First-principles data

When a (112)-oriented Cu2LaGe2 surface in I4/mmm, no. 139 is calculated with r²SCAN+rVV10, the work function φ is 4.08 eV.
We ran r²SCAN on a (0001)-oriented InHfB surface in P-3m1, no. 164 and found that its work function φ is 4.08 eV.
We ran r²SCAN on the (110) surface of Pd8P in Cmmm and found that its work function φ is 4.73 eV.
When the (11-22) surface of Er5Pt3 in P63/mcm is calculated with r²SCAN, the work function φ is 3.27 eV.
We ran r²SCAN+rVV10 on a (001)-oriented Th2Ge2Sb surface in I4/mmm, no. 139 and found that its work function φ is 3.70 eV.
When a (001)-oriented Pa2Sb surface in I4/mmm, no. 139 is calculated with r²SCAN, the work function φ is 3.31 eV.
When a (110)-oriented BiPdBa2 surface in Fm-3m, no. 225 is calculated with r²SCAN, the work function φ is 2.38 eV.
We ran r²SCAN on a (110)-oriented B2 GaCo surface in Pm-3m, no. 221 and found that its work function φ is 4.85 eV.
We ran r²SCAN on a (110)-oriented In3RhK surface in Pm-3m, no. 221 and found that its work function φ is 3.48 eV.
When the (112) surface of La2Ru2Ge in Immm is calculated with r²SCAN, the work function φ is 3.16 eV.
When a (0001)-oriented Bi2Pb5Tl2Te10 surface in R-3m, no. 166 is calculated with r²SCAN, the work function φ is 5.56 eV.
We ran r²SCAN on a (001)-oriented Ag11Sb surface in C2/m, no. 12 and found that its work function φ is 4.37 eV.
We ran GGA-PBE on a (110)-oriented OsLu2 surface in I4/mcm, no. 140 and found that its work function φ is 2.85 eV.
We ran r²SCAN+rVV10 on a (100)-oriented L10 PtV surface and found that its work function φ is 4.45 eV.
We ran GGA-PBE on the (101) surface of BaAl4 in I4/mmm and found that its work function φ is 2.52 eV.
We ran r²SCAN on a (10-12)-oriented HgNiPrH2 surface in P63/mmc, no. 194 (spin-unpolarized) and found that its work function φ is 3.62 eV.
We ran r²SCAN+rVV10 on the (105) surface of ThSi2 in I41/amd and found that its work function φ is 3.65 eV.
When a (110)-oriented ReTiHf2 surface in Fm-3m, no. 225 is calculated with r²SCAN+rVV10, the work function φ is 4.35 eV.
We ran r²SCAN on a (001)-oriented Al3AuIr5Zr surface in I4/mmm, no. 139 and found that its work function φ is 4.59 eV.
We ran GGA-PBE on a (110)-oriented alpha-MoSi2 surface and found that its work function φ is 4.16 eV. In the lab, MoSi2 (I4/mmm) shows a work function of 4.73 eV.
We ran r²SCAN+rVV10 on the (10-12) surface of YPt2Pb in P63/mmc and found that its work function φ is 3.88 eV.
When a (101)-oriented Cu2LiP2 surface in I4/mmm, no. 139 is calculated with r²SCAN+rVV10, the work function φ is 3.69 eV.
We ran GGA-PBE on a (041)-oriented InNi2La2 surface in Cmmm, no. 65 (spin-unpolarized) and found that its work function φ is 2.96 eV.
We ran r²SCAN on the (10-10) surface of ThRuAl in P-62m and found that its work function φ is 2.94 eV.